AM05 predicts that BaIn4Bi2 in C2/m (remark: doubtful: it includes the strain energy of another functional's geometry) has a formation energy of -0.2 eV per atom.
mBEEF predicts that the calcium hafnium nitride CaHfN₂ in P4/nmm has a formation energy of -1.6 eV per atom.
PET-MAD-S 1.6 (machine-learned potential) gives VHf2NbC4 in Cmmm a formation energy of -0.8 eV per atom.
HSE gives the copper aluminum tin telluride CuAlSnTe₄ in I-4 a formation energy of -0.4 eV per atom.